Computed values

interstitially incorporated Cu in amorphous LaAlO3, charge state q = +1, arithmetic mean over cells by RPA on r2SCAN's orbitals (remark: not checked against measurements; a learned potential made the glass; from 1 of 2 cells) -> Δ(migration barrier) vs r2SCAN, 10 Å from the lowest-energy site 0.23 eV
SiCl3I* ⟶ SiCl2I* + Cl* at the Si-terminated (011) facet of PtSi (lattice constants b < a < c) by r2SCAN+rVV10//rev-vdW-DF2 (remark: not checked against measurements) -> reaction energy relative to isolated adsorbed species, without coadsorbate interactions -1.78 eV
an isolated pair of neutral H and Sn atoms, lowest electronic state found, relative to the separate atoms by scalar-relativistic CCSD(T) (remark: not checked against measurements) -> interatomic potential energy U(r) at r = 0.05 Å 9350.0 eV, interatomic potential energy U(r) at r = 0.07 Å 5837.4 eV, interatomic potential energy U(r) at r = 0.1 Å 3391.1 eV, interatomic potential energy U(r) at r = 0.125 Å 2343.2 eV, interatomic potential energy U(r) at r = 0.15 Å 1706.4 eV, interatomic potential energy U(r) at r = 0.2 Å 1014.7 eV
B-Ta2O5 in C2/c, interstitial Ru by hybrid DFT (HSE06) (remark: a lower state may be missing; this method missed its lab check on levels) -> zero-phonon line for electron capture in charge state +3 2.49 eV, Franck-Condon shift dFC for capture of an electron by a center of charge +3 0.93 eV, average vibrational quantum for electron capture by a centre of charge +3 66 meV, lower bound on the electron–phonon coupling strength (Huang–Rhys S) for electron capture at defect charge +3 14.2, classical energy barrier to non-radiative electron capture by the defect in charge state +3 0.66 eV, PL band maximum ħω_max for radiative capture of a CBM electron in charge state +3 1.56 eV
Al3Sc thermal ALD on Al/Sc-terminated Al3Sc(111) using sequential ScI3, Al(N(CH3)2)3 and H2 pulses, doses: 10 Pa for 2 s then 100 Pa for 10 s then 100 Pa for 10 s, with 5 s purges by a mean-field microkinetic model on r2SCAN+rVV10//rev-vdW-DF2 (worse than guessing on published processes) (remark: this model missed its lab check; saturation is unsure, as dense layers rebuild the surface; no growth of Al3Sc, with solid ScN favoured; that may be false, as this functional puts deposition too far uphill) -> net Al atom uptake per ALD cycle at 100 °C 0.00 atoms/nm², net Sc atom uptake per ALD cycle at 100 °C 0.00 atoms/nm²
a-Si3N4 surface bearing 4.3 NH2 groups and 4.3 NH groups per nm², reaction [CH3O3S]* + Mo(CO)6 → [CH3O3S]Mo(CO)5* + CO at a full inhibitor layer of methanesulfonic acid (bound by MeSO3H + NH2* → CH3SO3* + NH3; 3.4 per nm²), cell footprint 1.16 nm², gas pressure set to 10 Pa by transition-state theory on ωB97M-V//r2SCAN+rVV10 (remark: not checked against measurements; its edge-sharing tetrahedra may be unusually reactive; one patch of a glass that a learned potential made; the slab has a lower form; with estimated vibrations) -> Arrhenius activation energy for reaction from the adsorbed state (250 °C) 1.29 eV, log10 k_fwd (k_fwd in s⁻¹, adsorbed reactant) at 250 °C 0.5, log10 of the reverse rate constant in s⁻¹ at 250 °C 10.2, log10 of the reaction probability at 250 °C -9.9
amorphous indium-gallium oxide (1:1 In:Ga), O atom (neighbours Ga at 1.95 Å (which has 3 O), In at 2.23 Å (6 O), In at 2.23 Å (6 O), In at 2.37 Å (6 O); 2.6 Å from the defect) at an O vacancy (charge 0; the missing O was bonded to 1 In and 2 Ga; nearest metals Ga at 1.7 Å, Ga at 1.7 Å, In at 2.5 Å, In at 2.9 Å and Ga at 3.2 Å) by DFT (r2SCAN) (remark: such values missed their lab check; a learned potential made the glass) -> C_Q (e²qQ/h) of ¹⁷O -4.45 MHz, quadrupolar asymmetry parameter ηQ 0.39
Cu in #225, Al-F pair (Al on Cu's site and F on Cu's site), 108-site supercell, 4.05 Å apart, on lattice sites 3.57 Å apart, sharing no host neighbours by RPBE on rescaled r2SCAN geometries (remark: the same calculation in r2SCAN missed its lab check on indium's pairs in Cu and Ag) -> binding energy (positive for attraction) 0.043 eV
surface reaction CH2OH_ads → HCHO_ads + H_ads on single-crystal Ir(211) by optB88-vdW//rev-vdW-DF2 (remark: the same calculation in rev-vdW-DF2 missed its lab check) -> forward barrier Ea,fwd, referenced to the adsorbed reactant 0.64 eV
V_O near the a-Al2O3/a-InGaZnO4 interface, mixed Al/In coordination (2 Al, 2 In), 0.4 Å inside a-Al2O3 from interface 2 by HISS (remark: one site in one model; a metastable level in HSE06; the same calculation in HSE06 missed its lab check) -> (+1/0) charge transition level above the VBM of amorphous InGaZnO4 3.08 eV
substitutional nitrogen impurity (N_O) in amorphous Ga2O3, at the position of a host O atom formerly bound to Ga (1.82 Å), Ga (1.91 Å) and Ga (1.95 Å) by DD-PBE0 (remark: a learned potential made the glass; not checked against measurements, and a related check on crystals missed; one site in one model) -> (+/-) CTL below the CBM 1.98 eV, (+/-) CTL above the VBM 2.99 eV
gas-phase dissociative ionization e⁻ + SiH2(NEt2)2 → SiH(NEt2)2⁺ + H + 2 e⁻ by ωB97M-V//ωB97X-D3(BJ) (remark: not checked against measurements) -> 0 K thermochemical limit for the reaction 9.08 eV